DFT results

- interstitial H near the interface of HfO2 on Ga-terminated GaAs(001), 0.7 Å into the amorphous HfO2 from interface 2, the lower cation-terminated (001) face of GaAs against HfO2, bonded to 1 O at charge +1, bonded to 1 O at charge -1: HISS (remark: one site in one model; one charge is only metastable; the H stays a proton, with its electrons on the stack's own atoms; the same calculation in HSE06 missed its lab check) ε(+1/0) − E_VBM, GaAs 2.17 eV, ε(+1/-1) − E_VBM, GaAs 1.70 eV
- an O vacancy near the interface of Al2O3 on Ga-terminated GaAs(001), 0.1 Å into the amorphous Al2O3 from interface 1, the upper cation-terminated (001) face of GaAs against Al2O3: DFT (r2SCAN) (remark: one site in one model; one charge is only metastable; the glass itself may hold the carrier; includes a wider rearrangement of the stack; a lower structure may be missing; the same calculation in HSE06 missed its lab check) ε(+2/+1) − E_VBM, GaAs 1.35 eV, ε(+2/0) − E_VBM, GaAs 1.10 eV